First-principles data

monolayer SnSe in the SnS structure, at +1% biaxial strain, uniform polarization reversal at fixed lattice, at the transition state by r²SCAN+rVV10 (remark: not checked against measurements) → minimum bond length d(Sn–Se) for Sn in 5-fold coordination 2.67 Å, longest Sn–Se bond distance at the 5-coordinate Sn site 3.35 Å